Simulation summary

HfNi3 (001) surface [I4/mmm], NM calculation by r2SCAN → γ_surf 2.4 J/m2
Dy7O9F3 (3-1-21) surface [R3] by r2SCAN (remark: may be polar) → γ_surf 1.1 J/m2
Zr3O3N2 (101) surface [C2] by r2SCAN → γ_surf 1.1 J/m2
InAlSe3 (33-1) surface [Cc] by r2SCAN → γ_surf 0.4 J/m2
Sr4GeP4 [P-43n], (210) surface by r2SCAN (remark: may be polar) → γ_surf 0.8 J/m2
MnFeCo (102) surface [P2_1/m] by r2SCAN → γ_surf 2.1 J/m2
Cs2NaGdHF5 [Amm2], (001) surface by r2SCAN → γ_surf 0.4 J/m2
K2Pt8Ge [Amm2], (151) surface by PBEsol → γ_surf 1.2 J/m2